{"compound": "wurtzite-stannite copper zinc silicon sulfide", "method": "PET-OMAD-S (machine-learned potential)", "formation energy per atom [eV per atom]": -0.60}
{"compound": "Ca4SeS2Te", "space_group": "Pmmm, orthorhombic", "method": "DFT-PBEsol", "shear sound speed (polycrystalline) [km/s]": 3.123, "θD from elastic constants [K]": 350.4}
{"compound": "Cs4SeTe", "space_group": "P4/mmm", "method": "evGW@r2SCAN", "calculated energy gap [eV]": 3.73}
{"compound": "TiSnO3", "space_group": "P21/m, monoclinic", "method": "DFT-PBEsol", "CBM effective mass [m₀]": 3.64}
{"compound": "AgLa3N3", "space_group": "P4/mmm, tetragonal", "method": "DFT-PBEsol", "volume per atom [Å3/atom]": 18.0}
{"compound": "SrCuGe", "space_group": "P63/mmc", "system": "+1.6% biaxial strain in the (11-20) plane", "method": "r2SCAN+D3(BJ)-ATM", "calculated energy gap [eV]": 0.00}
{"compound": "AlIn4P5", "space_group": "Imm2, orthorhombic", "method": "DFT-r2SCAN", "formation energy per atom [eV per atom]": -0.44}
{"compound": "Al5PSb4", "space_group": "I-4, tetragonal", "method": "DFT-r2SCAN", "remark": "without LO-TO splitting", "highest-frequency Γ mode without LO–TO splitting [cm^-1]": 391}
{"compound": "NiRhP", "space_group": "F-43m, cubic", "method": "WC", "density of states within about 0.2 eV of the Fermi energy [states/eV per atom]": 0.536, "average Fermi velocity [10⁵ m/s]": 4.443, "G_VRH [GPa]": 66.79, "Hill-averaged Young's modulus [GPa]": 182.7, "C11 [GPa]": 320.1, "C12 [GPa]": 184.7}
{"compound": "In4AlGaAs4Sb2", "space_group": "P1", "method": "DFT-PBEsol", "remark": "doubtful: it relaxed to a cell whose proportions differ from the given one's by over 8%", "formation energy per atom [eV per atom]": -0.18}
{"compound": "AgNi3Co2", "space_group": "P4/mmm, tetragonal", "system": "biaxially strained by +1.5% in the (001) plane, cell otherwise fixed", "method": "DFT (LDA)", "net magnetic moment μ [μB/atom]": 0.92}
{"compound": "PbGaIO6", "space_group": "P312, trigonal", "method": "DFT-r2SCAN", "lowest ω_opt(Γ) (< 0 if imaginary) [cm^-1]": 78.98, "direction-averaged optical dielectric constant": 4.128, "n_avg (long-wavelength limit, mean over directions)": 2.032}
{"compound": "InMgRbBr6", "space_group": "P312, trigonal", "system": "in the RbCdInBr6 lattice", "method": "DFT-PBEsol", "static dielectric constant ε0": 6.9}
{"compound": "SnCsSb", "space_group": "P3m1, trigonal", "method": "PET-OMAD-S (machine-learned potential)", "remark": "doubtful: it relaxed to a cell whose proportions differ from the given one's by over 8%", "lowest ω_opt(Γ) (< 0 if imaginary) [cm^-1]": 62.05}
{"compound": "OsZrSi", "space_group": "P-62m, hexagonal", "method": "r2SCAN+SOC", "density of states within about 0.2 eV of the Fermi energy [states/eV per atom]": 0.450}
{"compound": "Li2GeSe3", "space_group": "Cc, monoclinic", "method": "SCAN+rVV10", "remark": "doubtful: it includes the strain energy of another functional's geometry", "formation energy per atom [eV per atom]": -0.88}